DFT results

| compound | space group | case | method | remark | result |
|---|---|---|---|---|---|
| Ti4As3 | I-43d | - | r2SCAN | - | shear modulus 77 GPa; Young's modulus 196 GPa |
| Ni2Rh13 | P-1 | - | r2SCAN | - | formation energy 0.0 eV/atom |
| RhCuAl2 | Fm-3m | (1 1 0) surface plane, sites: 2 | RPA, on RPBE's structures | - | adsorption energy of CO in the RPA -0.74 eV |
| Eu3PbO | Pm-3m | - | r2SCAN | - | elongation of the equilibrium shape 1; flatness of the equilibrium shape 1; share of the equilibrium shape on its main form of face 35 %; mean surface energy of the equilibrium shape 0.818 J/m²; formation energy of a 5 nm particle -1.534 eV per atom; sphericity of the equilibrium shape 0.97 |
| Ga3Ge | Fm-3m | - | r2SCAN | - | formation energy 0.3 eV/atom |
| Ba2NbN3 | C2/c | - | r2SCAN | - | formation energy -1.3 eV/atom |
| CaCu5-type YCu5 | P6/mmm | - | r2SCAN | - | root-mean-square Fermi velocity 6.75 10⁵ m/s; plasma frequency along a 4.94 eV; plasma frequency along b 4.94 eV; plasma frequency along c 7.48 eV |
| TiV2N | P4/nmm | (1 1 0) surface plane | r2SCAN | on (110), next to V | barrier to splitting adsorbed NH3 in r2SCAN 0.60 eV; transition-state energy for splitting NH3 in r2SCAN -0.428 eV; energy of NH3's fragments side by side in r2SCAN -2.34 eV |
| Pt2Cu5Ge | Pbam | - | r2SCAN | - | volume 13 Å³/atom |
| NiGa8Sn7F40 | P1 | - | HSE06 | - | calculated band gap 4.2 eV |
| Ag2MgGeO4 | Pc | neutral Ge vacancy | r2SCAN | - | change of the net moment by a vacancy 0.00 μB |
| HfGeTe | P4/nmm | - | r2SCAN | - | formation energy -0.8 eV/atom |
| ZrNi4Ge2 | P42/mnm | (1 1 1) surface plane, no spin | r2SCAN | - | surface energy 2.0 J/m2 |
| Na2Mg2O3 | P21/c | (1 0 -2) surface plane | r2SCAN | - | ionization energy 4.3 eV |
| LaPt3Zn2 | P6/mmm | - | r2SCAN | - | bulk modulus 155 GPa |
| Ge4SiSe6 | Cc | substitutional Hg impurity at the Si site | r2SCAN+rVV10, against HSE06's band edges | - | defect's acceptor level, above the valence-band top 0.51 eV; defect's deepest level, from the nearer band edge 0.51 eV; peak of the defect's emission 0.40 eV; defect's classical barrier to capture 0.08 eV |